Computed values

With harmonic transition-state theory on rev-vdW-DF2, we obtain for the reaction TiCpNCl2* + H* → TiCpNCl* + HCl* on N/Ti-terminated TiN(100) (remark: this method missed its lab check on barriers; a lower minimum lies just before the saddle; probably too high; only an estimate, as no saddle converged; a reactant or product has no intact minimum) a log₁₀(k_1/s⁻¹), forward step, per site with θ = 1 for each adsorbed reactant, T = 200 °C of -7.7, a log₁₀(k_1/s⁻¹), forward step, per site with θ = 1 for each adsorbed reactant, T = 300 °C of -3.6 and a log₁₀(k_1/s⁻¹), forward step, per site with θ = 1 for each adsorbed reactant, T = 400 °C of -0.8.
With harmonic transition-state theory on optB88-vdW//rev-vdW-DF2, we obtain for the reaction Mo((CH3)3CN)2(N(CH3)2)2* → Mo((CH3)3CN)2(CH3NCH2)(N(CH3)2)* + H* on Mo(110) precovered with 4.6 H per nm² (surface cell area 1.75 nm²) (remark: the same calculation in rev-vdW-DF2 missed its lab check on clean surfaces' barriers; may be too fast, as any rise to the separated fragments isn't counted) a log10 k_fwd (s⁻¹) at 200 °C of 9.6, a log10 k_fwd (s⁻¹) at 300 °C of 10.2, a log10 k_fwd (s⁻¹) at 400 °C of 10.7 and a log10 of the probability of reaction per impinging gas molecule at 300 °C, provided the layer does not block it of 0.0.